Computed values

Within r²SCAN+rVV10, a neutral S atom on Si's site in clean Si(001)-2×1, with its top layer of Ge (2.36 nm² cell) (remark: this method missed its lab check; includes a rearrangement of the surface; may include the trapping of the dopant's carrier) is found to have an E_seg(9→4), site below a dimer row, negative = favourable of -1.41 eV.